[r²SCAN] rhombohedral LAO, oxygen divacancy (v_O–v_O), lowest-energy configuration for each charge state (remark: rough, as the host's stress is far from linear; not checked against measurements): relaxation volume (charge +1, Fermi level at the valence band top) = -1.2 Å³, relaxation volume (charge +1, Fermi level at the conduction band bottom) = -2.1 Å³
[r²SCAN] periclase (magnesium oxide), missing magnesium atom paired with a hydrogen interstitial defect (v_Mg–H_i), lowest-energy configuration for each charge state (remark: not checked against measurements): relaxation volume (charge -1, Fermi level at the valence band top) = 2.3 Å³, relaxation volume (charge -1, Fermi level at the conduction band bottom) = -7.5 Å³, slope of the formation energy with tensile biaxial strain in the (001) plane (charge -1, Fermi level at the valence band top, minimum over orientations) = -72 meV/%, slope of the formation energy with tensile biaxial strain in the (001) plane (charge -1, Fermi level at the valence band top, maximum over orientations) = -14 meV/%, slope of the formation energy with tensile strain under uniaxial stress along [110] (charge -1, Fermi level at the valence band top, minimum over orientations) = -34 meV/%, slope of the formation energy with tensile strain under uniaxial stress along [110] (charge -1, Fermi level at the valence band top, maximum over orientations) = -6 meV/%